First-principles data

formula, symmetry, case, functional, remark, result
monoclinic HfO2, -, "sulfur atom occupying an oxygen lattice site next to the oxygen vacancy (SO–VO), 3-fold Hf-coordinated O site (mean distance 2.08 Å) and 3-fold Hf-coordinated O site (mean distance 2.08 Å), total magnetic moment 1 μB for q = +1 and 0 μB for q = 0, metastable configuration for q = 0", r²SCAN, such energies were too low in their lab check, "vertical emission energy for radiative electron capture at charge state +1 0.10 eV; vertical optical ionization energy, electron to the conduction band, initial charge state 0 1.73 eV"
aluminum interstitial in amorphous As2Se3, -, "q = +1 e, Fermi level in mid-gap, arithmetic mean over the global-minimum sites of the cells", PBEsol on r2SCAN geometries, not checked against measurements; a learned potential made the glass; the guest binds to a flaw of the glass in some cells, heat of solution relative to bulk Al -1.51 eV; formation energy with μ_Al set to the energy of an isolated Al atom -5.32 eV
an O vacancy near the interface of orthorhombic Hf0.5Zr0.5O2(100) on amorphous Al2O3, -, "5.8 Å into the orthorhombic Hf0.5Zr0.5O2 from interface 2, at a site bonded to 2 Hf + 1 Zr, Fermi level at the VBM of orthorhombic Hf0.5Zr0.5O2, against O2 molecules", HSE06, one site in one model; not checked against measurements, "ΔEf, charge state +2 -1.37 eV; ΔEf, charge state +1 2.36 eV; ΔEf, charge state 0 6.49 eV"
reaction Ni(dmap)2(g) + Si2H6(g) → Ni(s) + 2 SiH3OCH(CH2N(CH3)2)(CH3)(g), -, dmap: 1-dimethylamino-2-propoxide, RPBE//rev-vdW-DF2, "this method missed its lab check, putting depositions too far uphill", "ΔE_elec of reaction -2.18 eV; reaction free energy ΔG(T = 200 °C, pi = 1 bar for each gas) -2.34 eV; reaction free energy ΔG(T = 300 °C, pi = 1 bar for each gas) -2.38 eV; reaction free energy ΔG(T = 400 °C, pi = 1 bar for each gas) -2.42 eV"
rutile GeO2, P42/mnm, "Cu on Ge's site, net spin 3 μB at charge 0 and 2 μB at charge -1", HSE06, -, E(0/-) - E_VBM 0.35 eV; E_CBM - E(0/-) 3.42 eV
monoclinic ZrO2, P21/c, "F on O's site next to interstitial F, charge +1, spin 1/2, on the O site with 3 Zr at a mean 2.09 Å, about C1 symmetry, nucleus: F with 1 O at 2.09 Å, 3 Zr at 2.18 to 2.63 Å and 1 F at 2.24 Å, part of the defect, 2.09 Å from the atom with the most spin", HSE06, in a test radical the isotropic part was over 25% off the all-electron value, ¹⁹F principal hyperfine coupling constant (smallest in magnitude) 16.0 MHz; principal fluorine-19 hyperfine coupling of intermediate magnitude 18.4 MHz; ¹⁹F hyperfine A-tensor eigenvalue with the largest absolute value 791 MHz; core-electron contribution A1c to the ¹⁹F Fermi contact term -184 MHz
amorphous Ga-Zn oxide (Ga:Zn = 1:1), -, "Ga atom (bonded to 4 O at 1.83 to 1.89 Å) (the 3rd highest in coupling of 3 such), defect-free, quenched sample 7", r2SCAN with semicore states, such values missed their lab check; a learned potential made the glass, ⁷¹Ga quadrupolar coupling constant C_Q 16.0 MHz
Al_5 on unpassivated Si(100) p(2×2) (buckled-dimer reconstruction), -, "lowest-energy isomer identified, without surface reaction", rev-vdW-DF2, the same calculation in r2SCAN+rVV10 missed its lab check; the flat form isn't level, "−E_form per atom of the adsorbed cluster, relative to isolated adatoms (positive = stable) 0.52 eV; energy to remove one atom from the cluster as an isolated adatom 0.72 eV"